## rhombohedral Sr2Ag6Ga3 in R-3c
r²SCAN results
CIELAB lightness L*: 83
redness (a*): -2
b*: 6
metric chroma C*ab: 6

## rhombohedral HfTa2Nb2 in R-3m
r²SCAN results
CIELAB lightness L*: 74
redness (a*): 11
b*: 2
metric chroma C*ab: 11

## Sr3Pd2Cu2Ge4 in Immm
r²SCAN results
CIELAB lightness L*: 77
redness (a*): -3
b*: 10
metric chroma C*ab: 10

## orthorhombic V6MoAl in Amm2
r²SCAN results
CIELAB lightness L*: 79
redness (a*): 4
b*: 0.00
metric chroma C*ab: 4